Simulation summary

| formula | system | theory | remark | result |
|---|---|---|---|---|
| interstitial O near the interface of amorphous Al2O3 on monolayer MoS2 | 0.4 Å into the monolayer MoS2 from interface 1, bonded to 1 S at charge 0, bonded to 2 Al + 1 H at charge -2 | HISS | one site in one model; includes a wider rearrangement of the stack; the defect moves or rebonds away from this site; not converged with the cell's size; its depth differs with its charge; the same calculation in HSE06 missed its lab check | effective correlation energy U_eff at charge state -1 -2.27 eV |
| vacant O site near the interface of orthorhombic-phase Hf₀.₅Zr₀.₅O₂(100) on amorphous Al₂O₃ | 0.1 Å into the amorphous Al2O3 from interface 2, at a site bonded to 2 Al + 1 Hf + 1 Zr | TASK | one site in one model; a broken-symmetry spin state; the same calculation in HSE06 missed its lab check | effective correlation energy U_eff at charge state -1 0.33 eV |
| N_O near the a-SiO₂/a-InGaZnO₄ interface | 1.3 Å into the amorphous InGaZnO4 from interface 1, at a site bonded to 1 Ga + 2 In | HISS | one site in one model; includes a wider rearrangement of the stack; a lower state of another sort isn't counted; not converged with the cell's size; an unsure charge correction; the same calculation in HSE06 missed its lab check | effective correlation energy U_eff at charge state +4 0.93 eV |
| polar-face SiO₂/4H-SiC structure with one Si atom near the interface replaced by Ti | 1.3 Å into the 4H-SiC from interface 2, the C face, (000-1), of 4H-SiC against SiO2, at a site bonded to 4 C | HSE06 | one site in one model; includes a wider rearrangement of the stack; its depth differs with its charge | effective correlation energy U_eff at charge state -1 -0.63 eV |
| a-In-Ga-Zn-O (In:Ga:Zn = 2:1:1) containing an O_i defect | at a site where it rests at charge 0 as a peroxide ion, with O bonded to In at 2.12 Å, In at 2.22 Å, and O bonded to Zn at 2.01 Å, In at 2.16 Å | HISS | a learned potential made the glass; not checked against measurements, and a related check on crystals missed; a single hole may be bound too weakly; one site in one model | effective correlation energy U_eff -0.77 eV |
| H_i in the interfacial region of GeO₂ on Ge(111) | 2.2 Å into the amorphous GeO2 from interface 1, bonded to 1 O at charge +1, bonded to 1 O at charge -1 | HSE06 | one site in one model; includes a wider rearrangement of the stack; the H stays a proton, with its electrons on the stack's own atoms; this method missed its lab check | effective correlation energy U_eff at charge state 0 -0.30 eV |
| As-for-Ga substitution near the interface of Al₂O₃ with As-terminated GaAs(001) | 2.5 Å into the GaAs from interface 2, the lower As-terminated (001) face of GaAs against Al2O3, at a site bonded to 4 As | r2SCAN | one site in one model; the same calculation in HSE06 missed its lab check | effective correlation energy U_eff at charge state +1 0.06 eV |
| Fe_In near the a-HfO₂/a-In₃GaZn₂O₈ interface | 0.7 Å into the amorphous In3GaZn2O8 from interface 2, at a site bonded to 6 O | r2SCAN | one site in one model; includes a wider rearrangement of the stack | effective correlation energy U_eff at charge state 0 1.20 eV |
| near-interface Si vacancy in SiO₂/Si₀.₅Ge₀.₅(001) with the Si₀.₅Ge₀.₅ strained to match Si | 2.2 Å into the Si0.5Ge0.5 from interface 1, at a site bonded to 2 Ge + 2 Si | HSE06 | one site in one model; not converged with the cell's size; this method missed its lab check | effective correlation energy U_eff at charge state -1 0.37 eV |
| interstitial O near the interface of SiO2 on the polar faces of GaN | 0.1 Å into the GaN from interface 1, the Ga face, (0001), of GaN against SiO2, bonded to 2 Si at charge 0, bonded to 2 Ga at charge -2 | HISS | one site in one model; the defect moves or rebonds away from this site; the same calculation in HSE06 missed its lab check | effective correlation energy U_eff at charge state -1 0.06 eV |
| interstitial H near the interface of SiO2 on the polar faces of Al0.25Ga0.75N | 2.6 Å into the Al0.25Ga0.75N from interface 2, the N face, (000-1), of Al0.25Ga0.75N against SiO2, bonded to 1 N at charge +1, bonded to 3 Al at charge -1 | HSE06 | one site in one model; the H stays a proton, with its electrons on the stack's own atoms; its depth differs with its charge; this method missed its lab check | effective correlation energy U_eff at charge state 0 -1.40 eV |
| extra O atom at an interstitial site near the amorphous La₂O₃/amorphous SiO₂ interface | 5.3 Å into the amorphous La2O3 from interface 1, bonded to 3 La + 1 O at charge +2, bonded to 4 La at charge -2 | HSE06 | one site in one model; this method missed its lab check | effective correlation energy U_eff at charge state +1 -1.18 eV |
| extra O atom at an interstitial site near the amorphous ZrO₂/amorphous Al₂O₃ interface | 2.7 Å into the amorphous Al2O3 from interface 1, bonded to 1 Al + 1 O at charge +2, bonded to 2 Al + 1 Zr at charge -2 | r2SCAN | one site in one model; the same calculation in HSE06 missed its lab check | effective correlation energy U_eff at charge state +1 -0.30 eV |
| near-interface Ga vacancy in a pseudomorphic Al₀.₅Ga₀.₅N/GaN(0001) heterostructure | 4.1 Å into the Al0.5Ga0.5N from interface 1, the Ga face, (0001), of GaN against Al0.5Ga0.5N, at a site bonded to 4 N | HISS | one site in one model; a broken-symmetry spin state; the same calculation in HSE06 missed its lab check | effective correlation energy U_eff at charge state 0 0.28 eV |
| extra N atom at an interstitial site near the amorphous Al₂O₃/amorphous InGa₃Zn₂O₈ interface | 0.7 Å into the amorphous InGa3Zn2O8 from interface 2, bonded to 1 In + 2 O at charge +3, bonded to 1 Ga + 1 O + 2 Zn at charge -1 | r2SCAN | one site in one model; includes a wider rearrangement of the stack; not converged with the cell's size; the same calculation in HSE06 missed its lab check | effective correlation energy U_eff at charge state +2 0.70 eV |
| oxygen interstitial near the interface between monoclinic HfO₂(001) and amorphous SiO₂ | 0.3 Å into the monoclinic HfO2 from interface 2, bonded to 2 Si at charge +2, bonded to 2 Si at charge -2 | r2SCAN | one site in one model; the defect moves or rebonds away from this site; the same calculation in HSE06 missed its lab check | effective correlation energy U_eff at charge state -1 -0.31 eV |
| a Si vacancy near the interface of Si3N4 on Si(111) | 4.6 Å into the Si from interface 1, at a site bonded to 4 Si | HISS | one site in one model; a nearby site is lower; a lower state of another sort isn't counted; not converged with the cell's size; the same calculation in HSE06 missed its lab check | effective correlation energy U_eff at charge state -1 0.70 eV |
| near-interface V_Ge at pseudomorphic Ge on the (001) face of Si | 3.6 Å into the Ge from interface 1, at a site bonded to 4 Ge | r2SCAN | one site in one model; the same calculation in HSE06 missed its lab check | effective correlation energy U_eff at charge state -1 0.20 eV |
| C_Si near the 4H-SiC(0001)/Al₂O₃ interface | 1.0 Å into the 4H-SiC from interface 1, the Si face, (0001), of 4H-SiC against Al2O3, at a site bonded to 3 C + 1 O | TASK | one site in one model; includes a wider rearrangement of the stack; not converged with the cell's size; an unsure charge correction; the same calculation in HSE06 missed its lab check | effective correlation energy U_eff at charge state -1 -1.97 eV |
| extra O atom at an interstitial site near the amorphous HfO₂/amorphous In₂O₃ interface | 2.3 Å into the amorphous In2O3 from interface 2, bonded to 1 In + 1 O at charge +2, bonded to 3 In at charge -2 | TASK | one site in one model; the defect moves or rebonds away from this site; not converged with the cell's size; its depth differs with its charge; the same calculation in HSE06 missed its lab check | effective correlation energy U_eff at charge state 0 0.68 eV; effective correlation energy U_eff at charge state -1 -0.08 eV |
| N on O's site near the interface of amorphous Al2O3 on amorphous InGaZn4O7 | 0.3 Å into the amorphous Al2O3 from interface 1, at a site bonded to 1 Al + 1 Ga + 2 Zn | r2SCAN | one site in one model; includes a wider rearrangement of the stack; not converged with the cell's size; the same calculation in HSE06 missed its lab check | effective correlation energy U_eff at charge state 0 0.36 eV |
| O vacancy near the a-Al₂O₃/ZnO(112̄0) interface | 0.8 Å into the amorphous Al2O3 from interface 2, at a site bonded to 2 Al + 1 Zn | HISS | one site in one model; includes a wider rearrangement of the stack; not converged with the cell's size; a lower structure may be missing; the same calculation in HSE06 missed its lab check | effective correlation energy U_eff at charge state +1 -1.64 eV |
| extra O atom at an interstitial site near the amorphous HfO₂/amorphous InGa₃Zn₂O₈ interface | 1.1 Å into the amorphous InGa3Zn2O8 from interface 1, bonded to 1 Hf + 1 O at charge +2, bonded to 1 Ga + 1 Hf + 1 In at charge -2 | TASK | one site in one model; the same calculation in HSE06 missed its lab check | effective correlation energy U_eff at charge state +1 0.28 eV |
| O-vacancy defect near the interface between Al₂SiO₅ and GaN(0001) | 4.0 Å into the amorphous Al2SiO5 from interface 1, the Ga face, (0001), of GaN against Al2SiO5, at a site bonded to 2 Al + 1 Si | r2SCAN | one site in one model; a nearby site is lower; a lower state of another sort isn't counted; includes a wider rearrangement of the stack; a lower structure may be missing; the same calculation in HSE06 missed its lab check | effective correlation energy U_eff at charge state +1 -1.13 eV |